Simulation summary

1. CuPd3Se6 (space group R3), Cl-for-Se substitution (Cl_Se) (site 1 of 2), substitution level 1/24: GGA-PBEsol energy of substitution -0.16 eV
2. Ag3PTe4 (space group Pmn2_1), (100)-oriented surface, 17.3-Å-thick slab: HSE03 EA 3.67 eV